compound, symmetry, system, method, remark, result
β-Ga2O3, C2/m, "Ti on Ga's site next to interstitial H, charge +1, spin 1/2, on the Ga site with 6 O at a mean 2.00 Å, about C1 symmetry, nucleus: Ti with 6 O at 1.95 to 2.21 Å, part of the defect and with the most spin", DFT-HSE06, -, net spin on the atom (in its Voronoi cell) 0.910 electrons; net s spin on the atom (in its PAW sphere) 0.006 electrons; net p spin on the atom (in its PAW sphere) 0.006 electrons; net d spin on the atom (in its PAW sphere) 0.879 electrons
"Si nitride Si-N scission by H3PO4 (Si(NH2)3-NH2 cluster, aqueous phase)", -, "6 additional explicit water molecules, 1 M etchant, associative mechanism", ωB97M-V/SMD//B3LYP-D4, this method missed its lab check; the change with temperature is unreliable; ωB97M-V's Si-N barriers are far below those from measured etch rates, "Gibbs energy barrier at 80 °C (largest rise from the reactants or any minimum reached first) 38.9 kJ/mol; log10 of the Eyring rate per bond in s⁻¹ (80 °C, 1 mol/L of etchant) 7.1; Gibbs energy barrier at 160 °C (largest rise from the reactants or any minimum reached first) 36.3 kJ/mol; log10 of the Eyring rate per bond in s⁻¹ (160 °C, 1 mol/L of etchant) 8.6"
cubic yttrium sesquioxide, -, "defect pair of a Ge substitutional on Y and a native O interstitial, charge 0, spin 1/2, on the Y site with 6 O at a mean 2.28 Å, about C1 symmetry, nucleus: O with 4 Y at 2.23 to 2.42 Å and 1 O at 2.53 Å, 2.53 Å from the atom with the most spin", DFT-HSE06, this charge is never the stable one, principal ¹⁷O hyperfine value (smallest in size) -7.89 MHz; principal ¹⁷O hyperfine value (middle in size) -8.05 MHz; principal ¹⁷O hyperfine value (largest in size) -36.9 MHz; core-polarization part of the isotropic ¹⁷O hyperfine coupling 7.97 MHz
vanadium disilicide (VSi2), P6222, "freestanding 0.74-nm-thick (10-11)-oriented thin film, 16-layer slab, Si-terminated on both sides, outermost Si–Si interlayer spacing 0.60 Å before relaxation, transport along [11-2-3] at 300 K", RPBE on rescaled r2SCAN geometries, not checked against measurements; functionals differ widely on its moments, ballistic conductance per width 2.59 G₀/nm; ballistic conductance per cross-sectional area 0.268 ×10¹⁵ S/m²; ratio to the bulk's ballistic conductance per area 0.599; ratio to the bulk's conductivity (at the same constant relaxation time) 0.246; share of the ballistic conductance in the majority spin channel 49 %